Simulation summary

## dimer-reconstructed Ge(100)-(2×1) surface with each dimer atom capped by one Br, etch step (*Ge)2(*GeBr)GeBr → the surface without it + GeBr2(g) (GeBr2 leaving, with its neighbour's Br), lateral cell area of 1.28 nm²
HSE06-D3(BJ)//r²SCAN+rVV10 results
remark: r2SCAN+rVV10 missed its lab check on barriers; for the first to leave a perfect terrace
forward activation energy: 3.22 eV
Ea,rev (from the adsorbed products): 0.17 eV
overall barrier including desorption (largest rise from any state to a later one): 4.12 eV

## (101) surface of α-cristobalite SiO2 with 4.9 F/nm², ligand transfer F* + Al(CH3)3 → CH3* + AlF(CH3)2, which hands CH3 to a top Si atom (originally bonded to 3 O and 1 F), lateral cell area of 1.63 nm²
ωB97M-V//r²SCAN+rVV10 with a CCSD(T) cluster correction results
remark: r2SCAN+rVV10 missed its lab check on barriers; a higher saddle may lie on the way
activation barrier relative to the adsorbed state: 0.72 eV
transition-state energy relative to the separated reactants: 0.26 eV
Ea,rev (from the adsorbed products): 1.66 eV
overall barrier including desorption (largest rise from any state to a later one): 0.72 eV